Computed values

LDA run on Cs2BrClF12 (R-3) finished: formation enthalpy = -1.89 eV per atom
SevenNet-0 (machine-learned potential) run on GaPdO2 (R-3m) finished: formation enthalpy = -1.23 eV per atom
mBEEF run on PbMgSe2 (R3m) (remark: doubtful: it includes the strain energy of another functional's geometry) finished: formation enthalpy = -0.84 eV per atom
HSE run on RbK3Te2Br8I4 (Pm) finished: formation enthalpy = -1.06 eV per atom
MACE-MPA-0 (machine-learned potential) run on Ti5MnRh4 (P4/mmm) finished: formation enthalpy = -0.70 eV per atom
PET-OMat-S (machine-learned potential) run on AgAu3 (P-6m2) finished: formation enthalpy = -0.03 eV per atom
PET-OMat-S (machine-learned potential) run on HfTa5W6 (Immm) finished: formation enthalpy = -0.04 eV per atom
HSE run on Cd2Ba4AsP3 (Cm) finished: formation enthalpy = -0.98 eV per atom
GGA-PBEsol run on Pb6SeS3Te2 (C2) finished: formation enthalpy = -0.46 eV per atom
SCAN+rVV10 run on NaCl-type BaPo (remark: doubtful: it includes the strain energy of another functional's geometry) finished: formation enthalpy = -1.69 eV per atom
PBEsol+D3(BJ) run on Li2SeI6 (R-3), freestanding sheet, 1L (remark: doubtful: it includes the strain energy of another functional's geometry) finished: formation enthalpy = -0.93 eV per atom
HSE run on Zr2AuAg (I4/mmm) (remark: doubtful: it includes the strain energy of another functional's geometry) finished: formation enthalpy = -0.21 eV per atom
PET-MAD-S 1.6 (machine-learned potential) run on Ba2N (R-3m) finished: formation enthalpy = -0.62 eV per atom
r²SCAN run on ScGeO (P4/nmm) finished: formation enthalpy = -2.27 eV per atom
PET-MAD-S 1.6 (machine-learned potential) run on CaBaTe4 (P4/nbm) finished: formation enthalpy = -1.35 eV per atom
revTPSS run on Zn2SrRb2Se2S2 (Cm) (remark: doubtful: it includes the strain energy of another functional's geometry) finished: formation enthalpy = -1.24 eV per atom
r²SCAN run on SrAuSn2 (Cmcm) finished: formation enthalpy = -0.61 eV per atom
MACE-MPA-0+D3(BJ) (machine-learned potential) run on TiZr2HfSi4O16 (P-4m2) finished: formation enthalpy = -3.27 eV per atom
HSE run on Ni2Ca5Sr3S12 (R32) finished: formation enthalpy = -1.60 eV per atom
r²SCAN run on Mn12SiGe3 (Pm-3m) (remark: doubtful: the cells may be in different spin or electronic states, so their differences needn't come from the stated change) finished: formation enthalpy = -0.01 eV per atom
rev-vdW-DF2 run on Ga2Cr2Se3S3 (Cm) finished: formation enthalpy = -0.64 eV per atom
LDA run on ZnCa5O6 (C2/m) (remark: doubtful: it includes the strain energy of another functional's geometry) finished: formation enthalpy = -2.93 eV per atom
r2SCAN+D3(BJ) run on Ga4Zn2SeS7 (Pm) (remark: doubtful: it includes the strain energy of another functional's geometry) finished: formation enthalpy = -0.77 eV per atom
r2SCAN+SOC run on Zn5Ir6Ge (Cmmm) (remark: doubtful: it includes the strain energy of another functional's geometry) finished: formation enthalpy = -0.22 eV per atom